Simulation summary

## Li2SSe2Sn in Imm2
GGA-PBEsol results
remark: without LO-TO splitting
highest-frequency Γ mode without LO–TO splitting: 357 1/cm

## CdMgSTe in R3m, +1% (0001) biaxial strain
HSE results
calculated bandgap energy: 1.65 eV

## LaAuS2 in Pmma
GGA-PBEsol results
remark: without LO-TO splitting
highest-frequency Γ mode without LO–TO splitting: 339 1/cm

## Cu2O4Si in I-42d, +1.6% biaxial strain parallel to (001), zero out-of-plane strain
r²SCAN results
remark: doubtful: two programs disagree under PBEsol
net magnetization: 0.29 μB per atom